Crystal & Symmetry & Method & Result \\
\hline
Li5AtCl4 & P3m1 & r2SCAN & in-plane electron effective mass m*_ab 0.54 mₑ; electron mass parallel to the c-axis 47 mₑ \\
Ba3Al2P4 & Pnma & r²SCAN+rVV10 & electron effective mass m_e* along the a direction 0.64 mₑ; electron effective mass along the b axis 1.2 mₑ; electron mass parallel to the c-axis 2.6 mₑ \\
Cs3Pr2PmSe6 & C2/m & r²SCAN+rVV10 & electron effective mass m_e* along the a direction 0.45 mₑ; electron effective mass along the b axis 0.45 mₑ; effective electron mass along c* 0.62 mₑ \\
Rb3NaIrO4 & C2/c & r2SCAN & electron effective mass at 12° from the normal to the bc plane 24 mₑ; electron effective mass along the b axis 26 mₑ; effective electron mass at 12° to the c direction 47 mₑ \\
Ac3Ga2RhO9 & P-3m1 & r2SCAN & in-plane electron effective mass m*_ab 0.61 mₑ; electron mass parallel to the c-axis 0.84 mₑ \\
SiTe & C2 & r²SCAN+rVV10 & electron effective mass along the b axis 0.20 mₑ; effective mass of electrons at an angle of 9° to the crystallographic a axis 0.43 mₑ; effective electron mass at 9° to the ab-plane normal 1.6 mₑ \\
Na2BiScO4 & P2/m & r2SCAN & electron effective mass along the b axis 0.76 mₑ; effective electron mass at 11° to the c direction 2.8 mₑ; electron effective mass at 11° from the normal to the bc plane 9.0 mₑ \\
Rb2LiTlTe2 & Ibam & r²SCAN+rVV10 & electron mass parallel to the c-axis 0.78 mₑ; electron effective mass along the b axis 1.6 mₑ; electron effective mass m_e* along the a direction 1.8 mₑ \\
C16H20N2O8 & P-1 & r²SCAN+rVV10 & electron effective mass at 27° from the normal to the bc plane 1.5 mₑ; effective electron mass at 8° to the [1−1−1] direction 4.4 mₑ \\
Ba3LaInS6 & R-3c & r²SCAN+rVV10 & in-plane electron effective mass m*_ab 0.61 mₑ; electron mass parallel to the c-axis 0.45 mₑ \\
TlCaUCl6 & P-31c & r²SCAN+U & in-plane electron effective mass m*_ab 3.2 mₑ; electron mass parallel to the c-axis 5.6 mₑ \\
ordered Ba0.5Ca0.5Br2 & P2/c & r²SCAN+rVV10 & effective electron mass at 4° to the c direction 0.42 mₑ; electron effective mass at 4° from the normal to the bc plane 0.47 mₑ; electron effective mass along the b axis 0.49 mₑ \\
SiAsCl & R3m & r²SCAN+rVV10 & in-plane electron effective mass m*_ab 0.25 mₑ; electron mass parallel to the c-axis 0.95 mₑ \\
K2PdCl2F4 & I4/mmm & r2SCAN & in-plane electron effective mass m*_ab 2.0 mₑ; electron mass parallel to the c-axis 0.32 mₑ \\
HgC4N2H4Cl2 & C2/m & r²SCAN+rVV10 & electron effective mass at 11° from the normal to the bc plane 1.2 mₑ; electron effective mass along the b axis 1.8 mₑ; effective electron mass at 11° to the c direction 3.7 mₑ \\
BaTiOF4 & Pbcm & r2SCAN & electron mass parallel to the c-axis 1.9 mₑ \\
FrNi(SeO4)2 & P-1 & r²SCAN+U & effective electron mass at 5° to the [110] direction 3.2 mₑ; effective electron mass at 24° to the [1−10] direction 27 mₑ \\
Na2CeNpN4 & P2/m & r2SCAN & electron effective mass along the b axis 2.0 mₑ; effective electron mass at 7° to the c direction 3.3 mₑ; electron effective mass at 7° from the normal to the bc plane 19 mₑ \\
Ta3TeI3Br4 & P3m1 & r²SCAN+rVV10 & in-plane electron effective mass m*_ab 5.0 mₑ; electron mass parallel to the c-axis 0.88 mₑ \\
KCrW2O8 & P-3m1 & r²SCAN+U & in-plane electron effective mass m*_ab 2.1 mₑ \\
K2CdSnBr6 & R3 & r²SCAN+rVV10 & in-plane electron effective mass m*_ab 0.42 mₑ; electron mass parallel to the c-axis 0.41 mₑ \\
AgPdCl6 & C2/c & r²SCAN+rVV10 & electron effective mass along the b axis 3.8 mₑ; effective electron mass at 9° to the [101] direction 19 mₑ \\
C5H12GaN & P2_1/c & r²SCAN+rVV10 & electron effective mass along the b axis 0.68 mₑ; effective electron mass at 9° to the c direction 3.9 mₑ; electron effective mass at 9° from the normal to the bc plane 15 mₑ \\
scheelite-type KReO4 & - & r2SCAN & in-plane electron effective mass m*_ab 2.8 mₑ; electron mass parallel to the c-axis 6.0 mₑ \\